* FrLiMgTe2 (francium lithium magnesium telluride) in I-4m2, #119, (100) surface, 11.5 Å film: BEEF-vdW (remark: doubtful: the cells may differ in a second way, such as a distortion that only some of them made, so their differences needn't come from the stated change) ionization potential (IP) 4.6 eV
* PdPtSi2 (palladium platinum silicide) in Pmn2_1, #31: MACE-MPA-0 (machine-learned potential) aggregate shear-wave velocity VS 2.555 km s⁻¹, θD from the mean sound velocity 346.0 K
* CuAgGa2Se4 (copper silver gallium selenide) in I-4, #82: DFT-HSE06 modulus of rigidity (Hill average) 24.62 GPa, Hill-averaged Young's modulus 65.02 GPa, ΔH_mix relative to CuGaSe2 (I-42d) and AgGaSe2 (I-42d) 9.466 meV atom⁻¹, Hill-averaged Poisson ratio 0.320, longitudinal wave velocity of the polycrystalline aggregate 4.107 km s⁻¹, aggregate shear-wave velocity VS 2.111 km s⁻¹
* intermetallic Ti4Fe(100) surface in I4/m, #87, 3.5 Å film: HISS calculated energy band gap 0.0 eV